Simulation summary

We ran sX-LDA on LiNa₂SSe₃Ta (Cm) (remark: doubtful: it includes the strain energy of another functional's geometry) and found that its ΔH_mix relative to Li₃TaSSe₃ (R3m) and Na₃TaSSe₃ (R3m) is -3.051 meV per atom.